With DFT (r2SCAN), we obtain for an O atom (bonded to 1 Ga and 3 Zn; 3.78 Å from the defect) at an O vacancy holding two H (charge +2; as one H on metal and a hydroxyl; the missing O was bonded to 1 Ga and 3 Zn; nearest metals Ga at 1.7 Å, Zn at 2.1 Å, Zn at 2.3 Å, Zn at 2.9 Å and Ga at 3.4 Å) in amorphous Ga-Zn oxide (Ga:Zn = 1:2) (remark: not checked against measurements; a learned potential made the glass; without the cell's charged background, about 0.2 eV higher per unit of positive charge; with the core hole its sign may differ) an initial-state O 1s binding-energy shift (relative to its element's mean in the defect-free film) of 0.62 eV and an initial-state O 1s binding-energy shift (relative to the same atom without the defect) of 0.37 eV. Calculations on an O atom (bonded to 3 In and 1 Zn; 3.24 Å from the defect) at an O vacancy (charge +2; the missing O was bonded to 3 In and 1 Zn; nearest metals Zn at 2.1 Å, In at 2.5 Å, In at 2.6 Å, In at 2.8 Å and Zn at 3.1 Å) in amorphous In-Ga-Zn oxide (In:Ga:Zn = 5:1:3) with DFT (r2SCAN) (remark: not checked against measurements; a learned potential made the glass; includes a lasting rearrangement of the glass; without the cell's charged background, about 0.2 eV higher per unit of positive charge; with the core hole its sign may differ) yield an initial-state O 1s binding-energy shift (relative to its element's mean in the defect-free film) of 0.28 eV and an initial-state O 1s binding-energy shift (relative to the same atom without the defect) of 0.05 eV. Calculations on an O atom (of a hydroxyl; neighbours Ga at 1.89 Å (which has 4 O), Ga at 2.11 Å (5 O); H at 0.971 Å; 0.97 Å from the defect) at interstitial H (charge +1; as a hydroxyl; nearest metals Ga at 2.4 Å, Ga at 2.5 Å, Ga at 3.2 Å, Ga at 3.2 Å and In at 3.5 Å) in amorphous In-Ga-Zn oxide (In:Ga:Zn = 2:3:1) with DFT (r2SCAN) (remark: not checked against measurements; a learned potential made the glass; includes a lasting rearrangement of the glass; without the cell's charged background, about 0.2 eV higher per unit of positive charge; with the core hole its sign may differ) yield an initial-state O 1s binding-energy shift (relative to its element's mean in the defect-free film) of 1.02 eV and an initial-state O 1s binding-energy shift (relative to the same atom without the defect) of 1.03 eV. Calculations on an O atom (bonded to 3 Ga; 3.46 Å from the defect) at an O vacancy (charge +2; the missing O was bonded to 4 Ga; nearest metals Ga at 2.1 Å, Ga at 2.2 Å, Ga at 2.3 Å, Ga at 2.5 Å and Ga at 3.4 Å) in amorphous Ga2O3 with DFT (r2SCAN) (remark: not checked against measurements; a learned potential made the glass; without the cell's charged background, about 0.2 eV higher per unit of positive charge; with the core hole its sign may differ) yield an initial-state O 1s binding-energy shift (relative to its element's mean in the defect-free film) of -0.12 eV and an initial-state O 1s binding-energy shift (relative to the same atom without the defect) of 0.18 eV. Calculations on an O atom (bonded to 1 In, 1 Ga and 2 Zn; 3.38 Å from the defect) at an O vacancy holding one H (charge -1; as H on metal; the missing O was bonded to 2 Ga and 1 Zn; nearest metals Ga at 1.6 Å, Zn at 1.7 Å, Ga at 1.9 Å, Ga at 2.9 Å and Zn at 3.4 Å) in amorphous In-Ga-Zn oxide (In:Ga:Zn = 1:3:2) with DFT (r2SCAN) (remark: not checked against measurements; a learned potential made the glass; it may ionize in a larger cell; metals trap two of the electrons, and in HSE06 such forms are almost never as stable as charge +1; without the cell's charged background, about 0.2 eV higher per unit of positive charge; with the core hole its sign may differ) yield an initial-state O 1s binding-energy shift (relative to its element's mean in the defect-free film) of -0.05 eV and an initial-state O 1s binding-energy shift (relative to the same atom without the defect) of -0.20 eV. With DFT (r2SCAN), we obtain for an O atom (bonded to 2 In and 1 Ga; 3.43 Å from the defect) at an O vacancy with one H 4.1 Å away (charge -1; as H on metal; the missing O was bonded to 2 Ga and 1 Zn; the metals nearest to the vacant site are In at 2.0 Å, In at 2.1 Å, In at 2.4 Å, Ga at 2.8 Å and Ga at 3.5 Å) in am-InGaZnO₄ (remark: not checked against measurements; a learned potential made the glass; it may ionize in a larger cell; metals trap two of the electrons, and in HSE06 such forms are almost never as stable as charge +1; without the cell's charged background, about 0.2 eV higher per unit of positive charge; with the core hole its sign may differ) an initial-state O 1s binding-energy shift (relative to its element's mean in the defect-free film) of -0.18 eV and an initial-state O 1s binding-energy shift (relative to the same atom without the defect) of -0.11 eV. With DFT (r2SCAN), we obtain for an O atom (bonded to 3 In and 1 Ga; 3.26 Å from the defect) at interstitial H (charge +1; as a hydroxyl; nearest metals In at 2.3 Å, In at 2.6 Å, In at 2.7 Å, In at 2.7 Å and Ga at 3.0 Å) in a-In-Ga-O (cation ratio In:Ga = 2:1) (remark: not checked against measurements; a learned potential made the glass; without the cell's charged background, about 0.2 eV higher per unit of positive charge; with the core hole its sign may differ) an initial-state O 1s binding-energy shift (relative to its element's mean in the defect-free film) of 0.11 eV and an initial-state O 1s binding-energy shift (relative to the same atom without the defect) of -0.20 eV. Calculations on an O atom (bonded to 3 In; 3.64 Å from the defect) at an O vacancy holding one H (charge -1; as H on metal; the missing O was bonded to 4 In; nearest metals In at 1.8 Å, In at 2.1 Å, In at 2.5 Å, In at 2.5 Å and Ga at 3.4 Å) in a-InGaZnO (In:Ga:Zn = 4:1:1) with DFT (r2SCAN) (remark: not checked against measurements; a learned potential made the glass; it may ionize in a larger cell; metals trap two of the electrons, and in HSE06 such forms are almost never as stable as charge +1; without the cell's charged background, about 0.2 eV higher per unit of positive charge; with the core hole its sign may differ) yield an initial-state O 1s binding-energy shift (relative to its element's mean in the defect-free film) of -0.11 eV and an initial-state O 1s binding-energy shift (relative to the same atom without the defect) of 0.24 eV. With DFT (r2SCAN), we obtain for an O atom (bonded to 2 Ga and 1 Zn; 3.36 Å from the defect) at an O vacancy holding one H (charge -1; as H on metal; the missing O was bonded to 3 Ga; nearest metals Ga at 1.6 Å, Ga at 2.1 Å, Ga at 2.2 Å, Zn at 3.2 Å and Ga at 3.6 Å) in a-Ga-Zn-O (cation ratio Ga:Zn = 5:1) (remark: not checked against measurements; a learned potential made the glass; metals trap two of the electrons; without the cell's charged background, about 0.2 eV higher per unit of positive charge; with the core hole its sign may differ) an initial-state O 1s binding-energy shift (relative to its element's mean in the defect-free film) of -0.35 eV and an initial-state O 1s binding-energy shift (relative to the same atom without the defect) of -0.32 eV. With DFT (r2SCAN), we obtain for an O atom (bonded to 2 Ga and 1 Zn; 2.77 Å from the defect) at interstitial H (charge -1; as a hydroxyl; nearest metals Ga at 2.4 Å, Zn at 2.7 Å, Ga at 2.8 Å, Ga at 3.0 Å and Ga at 3.0 Å) in a-Ga-Zn-O (cation ratio Ga:Zn = 2:1) (remark: not checked against measurements; a learned potential made the glass; metals trap two of the electrons; without the cell's charged background, about 0.2 eV higher per unit of positive charge; with the core hole its sign may differ) an initial-state O 1s binding-energy shift (relative to its element's mean in the defect-free film) of -0.24 eV and an initial-state O 1s binding-energy shift (relative to the same atom without the defect) of -0.09 eV. Calculations on an O atom (bonded to 3 Ga and 1 Zn; 2.91 Å from the defect) at an O vacancy (charge 0; the missing O was bonded to 1 Ga and 3 Zn; nearest metals Zn at 1.6 Å, Zn at 1.6 Å, Zn at 1.9 Å, Ga at 2.2 Å and Ga at 3.2 Å) in a-Ga-Zn-O (cation ratio Ga:Zn = 1:1) with DFT (r2SCAN) (remark: not checked against measurements; a learned potential made the glass; with the core hole its sign may differ) yield an initial-state O 1s binding-energy shift (relative to its element's mean in the defect-free film) of -0.03 eV and an initial-state O 1s binding-energy shift (relative to the same atom without the defect) of 0.12 eV. Calculations on an O atom (bonded to 2 In and 1 Ga; 3.51 Å from the defect) at an O vacancy holding two H (charge +2; as one H on metal and a hydroxyl; the missing O was bonded to 2 In and 1 Ga; nearest metals Ga at 1.9 Å, In at 2.3 Å, In at 2.4 Å, In at 3.4 Å and Ga at 3.5 Å) in a-In-Ga-O (cation ratio In:Ga = 1:2) with DFT (r2SCAN) (remark: not checked against measurements; a learned potential made the glass; includes a lasting rearrangement of the glass; without the cell's charged background, about 0.2 eV higher per unit of positive charge; with the core hole its sign may differ) yield an initial-state O 1s binding-energy shift (relative to its element's mean in the defect-free film) of 0.43 eV and an initial-state O 1s binding-energy shift (relative to the same atom without the defect) of 0.16 eV. With DFT (r2SCAN), we obtain for an O atom (bonded to 2 In and 1 Ga; to 2 In and 2 Ga without the defect; 2.35 Å from the defect) at an O vacancy holding one H (charge -1; as H on metal; the missing O was bonded to 3 Ga; nearest metals Ga at 2.0 Å, Ga at 2.2 Å, Ga at 2.2 Å, Ga at 3.4 Å and In at 3.5 Å) in a-In-Ga-O (cation ratio In:Ga = 1:5) (remark: not checked against measurements; a learned potential made the glass; it may ionize in a larger cell; metals trap two of the electrons, and in HSE06 such forms are almost never as stable as charge +1; without the cell's charged background, about 0.2 eV higher per unit of positive charge; with the core hole its sign may differ) an initial-state O 1s binding-energy shift (relative to its element's mean in the defect-free film) of -0.37 eV and an initial-state O 1s binding-energy shift (relative to the same atom without the defect) of -0.28 eV. With DFT (r2SCAN), we obtain for an O atom (bonded to 1 Ga and 3 Zn; 2.58 Å from the defect) at interstitial H (charge -1; as H on metal; nearest metals Zn at 1.7 Å, Zn at 1.9 Å, Zn at 2.0 Å, Zn at 3.1 Å and Zn at 3.4 Å) in a-InGaZnO (In:Ga:Zn = 1:3:6) (remark: not checked against measurements; a learned potential made the glass; usually not the lowest form at this charge; includes a lasting rearrangement of the glass; without the cell's charged background, about 0.2 eV higher per unit of positive charge; with the core hole its sign may differ) an initial-state O 1s binding-energy shift (relative to its element's mean in the defect-free film) of -0.18 eV and an initial-state O 1s binding-energy shift (relative to the same atom without the defect) of 0.25 eV. With DFT (r2SCAN), we obtain for an O atom (bonded to 3 In; 3.21 Å from the defect) at an O vacancy (charge 0; the missing O was bonded to 3 In and 1 Ga; nearest metals In at 1.7 Å, In at 2.0 Å, Ga at 2.4 Å, In at 2.7 Å and In at 3.6 Å) in amorphous In-Ga oxide (In:Ga = 3:1) (remark: not checked against measurements; a learned potential made the glass; with the core hole its sign may differ) an initial-state O 1s binding-energy shift (relative to its element's mean in the defect-free film) of -0.53 eV and an initial-state O 1s binding-energy shift (relative to the same atom without the defect) of 0.07 eV. Calculations on an O atom (bonded to 2 In and 1 Ga; 2.90 Å from the defect) at an O vacancy holding one H (charge +1; as H on metal; the missing O was bonded to 2 In and 2 Ga; nearest metals Ga at 2.1 Å, In at 2.2 Å, Ga at 2.4 Å, In at 2.9 Å and In at 3.4 Å) in a-In-Ga-O (cation ratio In:Ga = 1:1) with DFT (r2SCAN) (remark: not checked against measurements; a learned potential made the glass; the structure isn't a minimum in HSE06; without the cell's charged background, about 0.2 eV higher per unit of positive charge; with the core hole its sign may differ) yield an initial-state O 1s binding-energy shift (relative to its element's mean in the defect-free film) of -0.03 eV and an initial-state O 1s binding-energy shift (relative to the same atom without the defect) of 0.17 eV. With DFT (r2SCAN), we obtain for an O atom (bonded to 2 In and 2 Zn; 3.42 Å from the defect) at an O vacancy (charge +2; the missing O was bonded to 1 In and 3 Zn; nearest metals Zn at 2.1 Å, Zn at 2.1 Å, In at 2.5 Å, Zn at 2.8 Å and In at 3.3 Å) in a-In-Zn-O (cation ratio In:Zn = 1:3) (remark: not checked against measurements; a learned potential made the glass; without the cell's charged background, about 0.2 eV higher per unit of positive charge; with the core hole its sign may differ) an initial-state O 1s binding-energy shift (relative to its element's mean in the defect-free film) of -0.11 eV and an initial-state O 1s binding-energy shift (relative to the same atom without the defect) of -0.07 eV. Calculations on an O atom (bonded to 1 In and 2 Ga; 3.85 Å from the defect) at an O vacancy (charge +2; the missing O was bonded to 2 Ga and 1 Zn; nearest metals Ga at 2.3 Å, Zn at 2.4 Å, Ga at 2.6 Å, Ga at 3.5 Å and Ga at 3.6 Å) in amorphous In-Ga-Zn oxide (In:Ga:Zn = 1:4:1) with DFT (r2SCAN) (remark: not checked against measurements; a learned potential made the glass; without the cell's charged background, about 0.2 eV higher per unit of positive charge; with the core hole its sign may differ) yield an initial-state O 1s binding-energy shift (relative to its element's mean in the defect-free film) of 0.61 eV and an initial-state O 1s binding-energy shift (relative to the same atom without the defect) of 0.01 eV. With DFT (r2SCAN), we obtain for an O atom (bonded to 2 Ga and 1 Zn; 3.46 Å from the defect) at an O vacancy holding one H (charge +1; as H on metal; the missing O was bonded to 1 In, 2 Ga and 1 Zn; nearest metals Ga at 1.9 Å, In at 2.4 Å, Zn at 2.5 Å, Ga at 2.6 Å and Ga at 3.5 Å) in a-InGaZnO (In:Ga:Zn = 3:2:1) (remark: not checked against measurements; a learned potential made the glass; without the cell's charged background, about 0.2 eV higher per unit of positive charge; with the core hole its sign may differ) an initial-state O 1s binding-energy shift (relative to its element's mean in the defect-free film) of 0.51 eV and an initial-state O 1s binding-energy shift (relative to the same atom without the defect) of 0.04 eV. Calculations on an O atom (bonded to 1 In and 3 Zn; 3.14 Å from the defect) (the higher in shift of 2 such) at an O vacancy (charge 0; the missing O was bonded to 1 In, 1 Ga and 2 Zn; nearest metals Ga at 1.4 Å, Zn at 1.6 Å, Zn at 1.7 Å, In at 2.7 Å and Zn at 3.3 Å) in a-InGaZnO (In:Ga:Zn = 5:1:6) with DFT (r2SCAN) (remark: not checked against measurements; a learned potential made the glass; with the core hole its sign may differ) yield an initial-state O 1s binding-energy shift (relative to its element's mean in the defect-free film) of 0.36 eV and an initial-state O 1s binding-energy shift (relative to the same atom without the defect) of 0.00 eV. Calculations on an O atom (neighbours Ga at 1.85 Å (which has 4 O), Zn at 1.93 Å (4 O), Zn at 1.98 Å (4 O); 2.48 Å from the defect) at an O vacancy holding one H (charge -1; as H on metal; the missing O was bonded to 2 In and 1 Ga; nearest metals In at 1.9 Å, Ga at 1.9 Å, In at 2.4 Å, Zn at 2.6 Å and Zn at 3.3 Å) in amorphous In-Ga-Zn oxide (In:Ga:Zn = 2:1:3) with DFT (r2SCAN) (remark: not checked against measurements; a learned potential made the glass; it may ionize in a larger cell; metals trap two of the electrons, and in HSE06 such forms are almost never as stable as charge +1; without the cell's charged background, about 0.2 eV higher per unit of positive charge; with the core hole its sign may differ) yield an initial-state O 1s binding-energy shift (relative to its element's mean in the defect-free film) of -0.18 eV and an initial-state O 1s binding-energy shift (relative to the same atom without the defect) of -0.72 eV. With DFT (r2SCAN), we obtain for an O atom (bonded to 3 In and 1 Zn; to 2 In and 2 Zn without the defect; 3.80 Å from the defect) at interstitial H (charge -1; as a hydroxyl; nearest metals Zn at 2.3 Å, Zn at 2.3 Å, Zn at 2.6 Å, In at 2.6 Å and In at 2.6 Å) in amorphous In-Zn oxide (In:Zn = 1:5) (remark: not checked against measurements; a learned potential made the glass; metals trap two of the electrons, and in HSE06 such forms are almost never as stable as charge +1; without the cell's charged background, about 0.2 eV higher per unit of positive charge; with the core hole its sign may differ) an initial-state O 1s binding-energy shift (relative to its element's mean in the defect-free film) of -0.35 eV and an initial-state O 1s binding-energy shift (relative to the same atom without the defect) of -0.43 eV. Calculations on an O atom (bonded to 4 Zn; 3.65 Å from the defect) at interstitial H (charge +1; as a hydroxyl; nearest metals Ga at 2.4 Å, Zn at 2.4 Å, Zn at 2.5 Å, Ga at 2.6 Å and Zn at 2.7 Å) in amorphous Ga-Zn oxide (Ga:Zn = 1:5) with DFT (r2SCAN) (remark: not checked against measurements; a learned potential made the glass; without the cell's charged background, about 0.2 eV higher per unit of positive charge; with the core hole its sign may differ) yield an initial-state O 1s binding-energy shift (relative to its element's mean in the defect-free film) of -0.48 eV and an initial-state O 1s binding-energy shift (relative to the same atom without the defect) of -0.04 eV. With DFT (r2SCAN), we obtain for an O atom (bonded to 1 In, 1 Ga and 1 Zn; 3.14 Å from the defect) at interstitial H (charge -1; as H on metal; nearest metals Ga at 1.6 Å, Zn at 2.2 Å, Zn at 2.6 Å, Ga at 3.1 Å and Ga at 3.2 Å) in a-InGaZnO (In:Ga:Zn = 1:2:1) (remark: not checked against measurements; a learned potential made the glass; usually not the lowest form at this charge; includes a lasting rearrangement of the glass; without the cell's charged background, about 0.2 eV higher per unit of positive charge; with the core hole its sign may differ) an initial-state O 1s binding-energy shift (relative to its element's mean in the defect-free film) of -1.07 eV and an initial-state O 1s binding-energy shift (relative to the same atom without the defect) of -0.38 eV.